{"formula": "triclinic C14H7N4O12Rb", "sg": "P-1, triclinic", "xc": "r2SCAN+rVV10", "hole effective mass along [100] [m0]": 12}
{"formula": "monoclinic I4KP", "sg": "C2, monoclinic", "xc": "r2SCAN+rVV10", "hole eff. mass (24° from [101]) [m0]": 0.37, "effective hole mass parallel to b [m0]": 8.3, "[10−1] hole mass [m0]": 13}
{"formula": "beta-germanium(IV) selenide", "sg": "P21/c, monoclinic", "xc": "r2SCAN+rVV10", "hole effective mass along [100] [m0]": 0.70, "effective hole mass parallel to b [m0]": 4.9, "hole effective mass along c [m0]": 7.6}
{"formula": "monoclinic C9H7NO2", "sg": "P21, monoclinic", "xc": "r2SCAN+rVV10", "hole effective mass along [100] [m0]": 1.4, "effective hole mass parallel to b [m0]": 18}